crystal  space group  theory  computed smallest direct gap [eV]
PbGeF8  C2/m  PBE+D3(BJ)  2.240